Within DFT (r2SCAN), Si on Al's site next to interstitial O in α-Al2O3 in R-3c (charge -1) is found to have a net atomic charge from Bader analysis for one Al atom 2.3 Å from the center of the defect of 2.52 e, a net atomic charge from Bader analysis for one Al atom 2.7 Å from the center of the defect of 2.50 e, a net atomic charge from Bader analysis for one O atom 2.7 Å from the center of the defect of -1.66 e, a net atomic charge from Bader analysis for one O atom 3.6 Å from the center of the defect of -1.67 e, a net atomic charge from Bader analysis for one O atom 3.7 Å from the center of the defect of -1.66 e and a net atomic charge from Bader analysis for one O atom 3.9 Å from the center of the defect of -1.66 e.
A surface Al atom (bonded to 3 N, and to F of the adsorbate; level with the adsorbate-free surface's top heavy atom; Al-N 1.82 to 2.05 Å, Al-adsorbate F 1.76 Å) beside intact adsorbed WF6 on bare AlN(10-10) (coverage 1.08 per nm²) was studied in r2SCAN on r2SCAN+rVV10 geometries (remark: partly dissociated, with a bond stretched by over 18%; at best metastable, as a reacted form is lower), where its ground-state q_Bader(Al) equals 2.43 e and its atoms-in-molecules (AIM) charge on Al with the core vacancy present and its charge counted equals 2.72 e.
A surface Al atom (bonded to 7 Al, and to 2 O of the adsorbate; 0.1 Å above the adsorbate-free surface's top heavy atom; one of 2 alike) beside reacted O3 (split into 3 × O (on Al)) on adsorbate-free Al(111) (surface coverage 0.91 nm⁻²) was studied in r2SCAN on r2SCAN+rVV10 geometries (remark: other products may be lower), where its ground-state q_Bader(Al) equals 1.35 e and its atoms-in-molecules (AIM) charge on Al with the core vacancy present and its charge counted equals 0.44 e.
Within DFT (r2SCAN), Al on Ga's site next to Hf on In's site in InGaZnO4 in P2/m (Ga and Zn ordered in rows, charge +1, on the In site with 6 O at 2.17 to 2.23 Å, atom: Al with 5 O at 1.81 to 2.00 Å, part of the defect) is found to have an Al Bader charge q (ground state) of 2.50 e.
A surface Al atom (bonded to 6 Ru and 4 Al, and to Cl of the adsorbate; level with the adsorbate-free surface's top heavy atom) beside reacted AlMe2Cl (split into C2H6Al (on Ru) and Cl (on Al and Ru)) on clean (110) surface of RuAl (surface coverage 1.00 nm⁻²) was studied in r2SCAN on r2SCAN+rVV10 geometries (remark: other products may be lower), where its ground-state q_Bader(Al) equals 1.93 e and its atoms-in-molecules (AIM) charge on Al with the core vacancy present and its charge counted equals 0.47 e.
Within r2SCAN on r2SCAN+rVV10 geometries, an Al atom (bonded to 2 C and Cl, and to O of the surface) of intact adsorbed AlMe2Cl on α-cristobalite SiO2(101) with 4.9 Si-CH3 per nm² (coverage 0.61 per nm²) is found to have a ground-state q_Bader(Al) of 2.32 e, an atoms-in-molecules (AIM) charge on Al with the core vacancy present and its charge counted of 2.41 e and a screening electrons gained by the adsorbate with the core hole (Bader count, which overstates charge transfer) of 0.16.
Within DFT (r2SCAN), Al on Zr's site next to F on O's site in HfZrO4 in Pc (polar orthorhombic phase, Hf and Zr in alternate (001) planes, charge 0, on the O site with 2 Zr at 2.04 to 2.16 Å and 1 Hf at 2.13 Å, atom: Al with 5 O at 1.90 to 1.98 Å and 1 F at 1.98 Å, part of the defect) is found to have an Al Bader charge q (ground state) of 2.53 e.
A surface Al atom (bonded to 6 Ni and Al, and to N of the adsorbate; 0.3 Å above the adsorbate-free surface's top heavy atom; one of 2 alike) beside intact adsorbed Sn(NMe2)4 on clean (110) surface of NiAl (surface coverage 1.08 nm⁻²) was studied in r2SCAN on r2SCAN+rVV10 geometries (remark: partly dissociated, with a bond stretched by over 18%), where its ground-state q_Bader(Al) equals 1.80 e, its atoms-in-molecules (AIM) charge on Al with the core vacancy present and its charge counted equals 0.49 e and its CLS_max − CLS_min for Al 2p3/2 over like atoms (initial state) equals 0.12 eV.